Simulation summary

Calculations on a recoiling Mo atom in MoS2 (2H polytype, bonded to 6 S, 150-atom cell at 0 K, at r2SCAN+rVV10's lattice, kicked along [0.69 0.31 -1 -0.51], 31° from pointing at a bonded neighbour, on a line that passes 1.2 Å from the S atom 2.1 Å ahead, one trajectory after a recoil of 24.8 eV) with r²SCAN molecular dynamics yield a number of molybdenum vacancies remaining of 1, a number of sulfur vacancies remaining of 0.00, a number of displaced atoms remaining (interstitial, off-site or antisite) of 1, a number of same-species replacements of 0.00 and a distance between the initial and final positions of the primary knock-on atom (PKA) of 3.0 Å.